{"formula": "epsilon-NbN", "sg": "P63/mmc", "xc": "rSCAN", "remark": "doubtful: differences from other cells or methods may come from unequal k-meshes, smearings or other settings", "DOS within ~0.2 eV of EF [states/eV per atom]": 0.565}
{"formula": "Ti2MoGe2Si4", "sg": "C222", "case": "+1.5% biaxial strain in the (100) plane", "xc": "PBEsol", "DOS within ~0.2 eV of EF [states/eV per atom]": 0.319, "energy difference ΔE with respect to the unstrained lattice [meV per atom]": 7.917, "mean in-plane normal stress in the tension-positive convention [GPa]": 5.796}
{"formula": "Sn5C4O", "sg": "Immm", "case": "ε_biax = +3% in the (001) plane, all other strains zero", "xc": "PBEsol", "DOS within ~0.2 eV of EF [states/eV per atom]": 0.170, "energy difference ΔE with respect to the unstrained lattice [meV per atom]": 26.36, "mean in-plane normal stress in the tension-positive convention [GPa]": 9.493}
{"formula": "TiCo5", "sg": "F-43m", "case": "at the lattice parameters of HfCo5", "xc": "mBEEF", "remark": "doubtful", "DOS within ~0.2 eV of EF [states/eV per atom]": 0.931, "degree of spin polarisation around EF [%]": -59.22, "maximum local spin moment [μB]": 1.959}
{"formula": "rutile-type palladium difluoride", "xc": "r2SCAN", "remark": "doubtful: a missing or small moment may come from starting with too little spin, or none", "DOS within ~0.2 eV of EF [states/eV per atom]": 0.850}
{"formula": "Ti4N3O", "sg": "Cmmm", "case": "at the lattice parameters of Ti4C3O", "xc": "PBEsol+U", "DOS within ~0.2 eV of EF [states/eV per atom]": 0.409}
{"formula": "Ga2AlSb3", "sg": "F222", "xc": "r2SCAN", "DOS within ~0.2 eV of EF [states/eV per atom]": 0.340}
{"formula": "TiZrCN", "sg": "R3m", "case": "[1-100] axis strained uniaxially by -2.4%", "xc": "r2SCAN", "DOS within ~0.2 eV of EF [states/eV per atom]": 0.292, "mean Fermi speed [10⁵ m/s]": 6.825, "energy difference ΔE with respect to the unstrained lattice [meV per atom]": 9.183, "σ_uniaxial (tensile > 0) [GPa]": -10.91}
{"formula": "Ta3Ti2W3", "sg": "Immm", "case": "[001] axis strained uniaxially by -0.8%", "xc": "r2SCAN", "DOS within ~0.2 eV of EF [states/eV per atom]": 1.007, "energy difference ΔE with respect to the unstrained lattice [meV per atom]": 0.668, "σ_uniaxial (tensile > 0) [GPa]": -1.522}
{"formula": "SnGe5Pb2", "sg": "Pmm2", "xc": "PBEsol+SOC", "DOS within ~0.2 eV of EF [states/eV per atom]": 0.136}
{"formula": "V2CrS4Se2", "sg": "P3m1", "case": "+2.25% biaxial strain in the (0001) plane, other dimensions held", "xc": "r²SCAN-L", "DOS within ~0.2 eV of EF [states/eV per atom]": 0.455, "degree of spin polarisation around EF [%]": -1.11, "maximum local spin moment [μB]": 2.195}
{"formula": "NiAuSn8", "sg": "C222", "case": "biaxially strained by -3% in the (001) plane", "xc": "LAK", "DOS within ~0.2 eV of EF [states/eV per atom]": 0.355}
{"formula": "PdZrF6", "sg": "R-3", "case": "under 6 GPa", "xc": "LDA (VWN)", "DOS within ~0.2 eV of EF [states/eV per atom]": 1.075}
{"formula": "Ta2Mn3Co", "sg": "R-3m", "xc": "PBEsol", "DOS within ~0.2 eV of EF [states/eV per atom]": 1.099}
{"formula": "La6InPb2", "sg": "P-62m", "xc": "HSE06", "DOS within ~0.2 eV of EF [states/eV per atom]": 1.035}
{"formula": "Mn3FeB3C", "sg": "Pm", "case": "biaxially strained by +1.6% in the (001) plane", "xc": "r2SCAN", "DOS within ~0.2 eV of EF [states/eV per atom]": 0.428, "degree of spin polarisation around EF [%]": -4.54, "maximum local spin moment [μB]": 2.503}